Calculations on tetragonal Zn2Ti3 [I4/mmm, no. 139] with PBE yield an average volume per atom of 16 Å³ per atom.